Calculated properties

HSE06 hybrid DFT predicts that O4 Sb1 Ta1 (space group I41/a) has a formation energy of -2.05 eV per atom.

vdW-DF-cx gives Au1 H2 K1 (space group Immm) a formation energy of -0.12 eV per atom.

HSE06+D3(BJ) gives Al3VO4Cl4 (space group Fmm2) a formation energy of -2.49 eV per atom.

DFT (PBEsol) predicts that B2 Co2 Mn1 Ni1 (space group Fmm2) has a formation energy of -0.31 eV per atom.

DFT-LDA gives Ca1 Ga2 S2 Se2 (space group Cccm) (remark: doubtful: it includes the strain energy of another functional's geometry) a formation energy of -1.10 eV per atom.

r2SCAN meta-GGA predicts that ordered ZnSe0.2Te0.8 (space group R-3m) has a formation energy of -0.27 eV per atom.

r2SCAN meta-GGA gives ScKTe2 (space group P-3m1) a formation energy of -1.48 eV per atom.

r2SCAN meta-GGA gives ordered IrBiSe0.25S0.75 (space group R3) a formation energy of -0.34 eV per atom.